Task: estimate the DFT-LDA result for Ni2CoSi6 (Immm) (-2.4% biaxial strain in the (001) plane).
Answer: density of states within about 0.2 eV of the Fermi level 0.143 states/eV per atom, energy relative to the unstrained cell 16.58 meV/atom and mean in-plane stress, positive in tension -9.187 GPa

Task: estimate the WC result for Pb2ZrRuO6 (Fm-3m).
Answer: density of states within about 0.2 eV of the Fermi level 0.289 states/eV per atom, spin polarisation near the Fermi level -78.48 % and largest spin moment on one atom 1.212 μB

Q: What does r2SCAN meta-GGA give for Ni (I4/mmm) (at 4 GPa)?
A: The density of states within about 0.2 eV of the Fermi level is 1.023 states/eV per atom, the mean Fermi velocity is 4.166 10⁵ m/s, the spin polarisation near the Fermi level is -71.88 % and the largest spin moment on one atom is 0.641 μB.
When Ni (fcc, Fm-3m) at ambient pressure is measured, the ordered moment is 0.6 μB (for Ni, 0 K, neutron diffraction).

Q: What does WC give for NbSeTe (P-3m1)?
A: The density of states within about 0.2 eV of the Fermi level is 0.988 states/eV per atom.

Task: estimate the r²SCAN+SOC result for theta-TaN (P-6m2) (+2.4% uniaxial strain along [1-100], other dimensions held).
Answer: density of states within about 0.2 eV of the Fermi level 0.017 states/eV per atom

Task: estimate the DFT (PBE) result for ordered PtGe0.5Si0.5 (P2_1/m) (+1% biaxial strain in the (010) plane).
Answer: density of states within about 0.2 eV of the Fermi level 0.276 states/eV per atom, energy relative to the unstrained cell 1.956 meV/atom and mean in-plane stress, positive in tension 1.987 GPa

Q: What does DFT (PBEsol) give for CoNiCu (Imm2) (+1.2% shear strain between [010] and [100])?
A: The density of states within about 0.2 eV of the Fermi level is 1.185 states/eV per atom, the mean Fermi velocity is 2.303 10⁵ m/s, the spin polarisation near the Fermi level is -74.11 %, the largest spin moment on one atom is 1.645 μB, the energy relative to the unstrained cell is 0.628 meV/atom and the shear stress is 1.577 GPa.

Task: estimate the r2SCAN meta-GGA result for SnCuNi2 (F-43m).
Answer: density of states within about 0.2 eV of the Fermi level 0.532 states/eV per atom and mean Fermi velocity 6.447 10⁵ m/s

Q: What does DFT (PBEsol) give for CSi7 (Amm2) (+2.4% biaxial strain in the (100) plane)?
A: The density of states within about 0.2 eV of the Fermi level is 0.119 states/eV per atom, the energy relative to the unstrained cell is 13.54 meV/atom and the mean in-plane stress, positive in tension is 5.189 GPa.

Task: estimate the DFT (PBE) result for ordered Mg0.5Cd0.5MnO2 (Pm).
Answer: density of states within about 0.2 eV of the Fermi level 0.098 states/eV per atom, spin polarisation near the Fermi level 72.16 % and largest spin moment on one atom 4.560 μB

Q: What does DFT (PBE) give for MoTiN2 (P-6m2) (+2.4% uniaxial strain along [1-100], other dimensions held)?
A: The density of states within about 0.2 eV of the Fermi level is 0.638 states/eV per atom, the mean Fermi velocity is 2.547 10⁵ m/s, the energy relative to the unstrained cell is 8.316 meV/atom and the uniaxial stress, positive in tension is 11.77 GPa.

Task: estimate the DFT (PBE) result for Ni2Fe (Cmmm) (+0.75% biaxial strain in the (100) plane).
Answer: density of states within about 0.2 eV of the Fermi level 0.831 states/eV per atom, spin polarisation near the Fermi level -62.13 %, largest spin moment on one atom 2.764 μB, energy relative to the unstrained cell 0.759 meV/atom and mean in-plane stress, positive in tension 1.639 GPa

Task: estimate the PW91 result for PtGe4Se2Te3 (Cm).
Answer: density of states within about 0.2 eV of the Fermi level 0.586 states/eV per atom

Task: estimate the DFT (PBEsol) result for MoZrCS (P-6m2).
Answer: density of states within about 0.2 eV of the Fermi level 0.500 states/eV per atom

Task: estimate the DFT (PBEsol) result for GaBSb2 (R3m) (on the lattice of InBSb2) (remark: doubtful).
Answer: density of states within about 0.2 eV of the Fermi level 0.114 states/eV per atom

Task: estimate the rev-vdW-DF2 result for ordered TiS1.5Se0.5 (P3m1).
Answer: density of states within about 0.2 eV of the Fermi level 0.206 states/eV per atom

Task: estimate the WC result for Pt6GeSb (I4mm).
Answer: density of states within about 0.2 eV of the Fermi level 0.679 states/eV per atom

Task: estimate the DFT-LDA result for Mn2CdBaO6 (P-6m2) (remark: doubtful).
Answer: density of states within about 0.2 eV of the Fermi level 0.156 states/eV per atom and spin polarisation near the Fermi level 33.64 %

Q: What does revPBE give for Zr2CSn MAX phase?
A: The density of states within about 0.2 eV of the Fermi level is 0.407 states/eV per atom.

Q: What does r2SCAN meta-GGA give for In2BP2As (P3m1)?
A: The density of states within about 0.2 eV of the Fermi level is 0.047 states/eV per atom, the shear modulus (Hill average) is 20.15 GPa, the Young's modulus (Hill average) is 55.38 GPa, the elastic constant C11 is 84.17 GPa, the elastic constant C12 is 70.25 GPa and the elastic constant C13 is 45.65 GPa.

Q: What does DFT (PBE) give for SnSb7 (R3m) (+1% uniaxial strain along [11-20], other dimensions held)?
A: The density of states within about 0.2 eV of the Fermi level is 0.343 states/eV per atom, the energy relative to the unstrained cell is 0.711 meV/atom and the uniaxial stress, positive in tension is 0.689 GPa.

Task: estimate the DFT (PBEsol) result for Pb2CGe (R3m) (on the lattice of Sn2CGe).
Answer: density of states within about 0.2 eV of the Fermi level 0.212 states/eV per atom and mean Fermi velocity 5.526 10⁵ m/s

Q: What does DFT (PBEsol) give for Ni4Co2FeMn (Pmm2)?
A: The density of states within about 0.2 eV of the Fermi level is 1.082 states/eV per atom, the spin polarisation near the Fermi level is -4.53 % and the largest spin moment on one atom is 2.733 μB.

Q: What does DFT-LDA give for RuCo (Cmmm)?
A: The density of states within about 0.2 eV of the Fermi level is 1.699 states/eV per atom, the mean Fermi velocity is 3.054 10⁵ m/s, the spin polarisation near the Fermi level is -28.51 % and the largest spin moment on one atom is 1.375 μB.